* Mo(110) with 0.5 ML O in threefold hollows, (2×1), one impact of a neutral 50 eV Ar atom, incident at 55° from the normal, on a line that passes 1.28 Å from O 1.1 Å above the top and 1.56 Å from Mo at the top, slab at 0 K, at the moment of the greatest force on the projectile: r²SCAN molecular dynamics (remark: one trajectory, not a mean) force on the incident particle 19.2 eV/Å, d(projectile–nearest O) 1.68 Å, depth of the projectile relative to the highest host atom (positive below, negative above) -1.70 Å, kinetic energy (KE) of the impinging particle 30.50 eV
* clean ($\bar{1}$11) surface of monoclinic HfO$_{2}$, one impact of a neutral 25 eV Br atom, incident along the normal, aimed at a point 0.1 Å from the highest Hf atom, on a line that passes 1.69 Å from O at the top and 0.10 Å from Hf 0.9 Å below the top, slab at 0 K, at the moment of the greatest force on the projectile: r²SCAN molecular dynamics (remark: one trajectory, not a mean) force on the incident particle 68.8 eV/Å, d(projectile–nearest Hf) 1.66 Å, depth of the projectile relative to the highest host atom (positive below, negative above) -0.66 Å
* F/Si(100) at a coverage of 13.5 atoms/nm² (starting from the clean p(2×2) buckled-dimer surface), one impact of a neutral 75 eV Ar atom, incident along the normal, aimed at a point 0.1 Å from the middle of the widest gap between the top atoms, on a line that passes 1.44 Å from F 0.5 Å below the top and 0.89 Å from Si 3.5 Å below the top, slab at 0 K, at the moment of the greatest force on the projectile: r²SCAN molecular dynamics (remark: one trajectory, not a mean) force on the incident particle 104.7 eV/Å, d(projectile–nearest Si) 1.29 Å, kinetic energy (KE) of the impinging particle 19.44 eV
* clean (100) surface of TiN, one impact of a neutral 25 eV Ar atom, incident along the normal, aimed at a point 0.1 Å from the highest atom, which is N, on a line that passes 0.10 Å from N at the top and 0.10 Å from Ti 2.2 Å below the top, slab at 0 K, at the moment of the greatest force on the projectile: r²SCAN molecular dynamics (remark: one trajectory, not a mean) force on the incident particle 20.7 eV/Å, d(projectile–nearest N) 1.66 Å, depth of the projectile relative to the highest host atom (positive below, negative above) -1.26 Å, kinetic energy (KE) of the impinging particle 10.52 eV